Simulation summary

r2SCAN on r2SCAN+rVV10 geometries run on bare Cu(111), surface Cu atom (bonded to H and 9 Cu; level with the adsorbate-free surface's top heavy atom; one of 6 alike) beside the adsorbed product of the step SiH2* → SiH* + H* (earlier: SiH4 dissociates at its bond to H, then the fragment gives H to the face), coverage 1.14 per nm² (remark: the product may have lower forms) finished: ground-state q_Bader(Cu) = 0.07 e, Bader charge of Cu with the core hole (hole charge included) = 0.56 e, peak-to-peak variation of the initial-state copper 2p3/2 shift among like atoms = 0.09 eV
r2SCAN on r2SCAN+rVV10 geometries run on bare Cu2O(111), surface Cu atom (bonded to O, and to Cl of the adsorbate; 0.5 Å below the adsorbate-free surface's top heavy atom) beside reacted AlMe2Cl (split into CH3AlCl (on Cu and O) and CH3O (with O from the slab, with no bond to the surface)), coverage 0.81 per nm² (remark: another termination may be more stable; the surface is metastable, as it has a lower form; other products may be lower) finished: ground-state q_Bader(Cu) = 0.54 e, Bader charge of Cu with the core hole (hole charge included) = 1.08 e